First-principles data

1. bixbyite indium oxide, Pb_{In}, +1 charge state, on the C2 indium site: HSE06 hybrid DFT on-site force constant of Pb (softest direction) 18.3 eV/Å², on-site force constant of Pb (intermediate direction) 22.7 eV/Å², on-site force constant of Pb (stiffest direction) 26.3 eV/Å²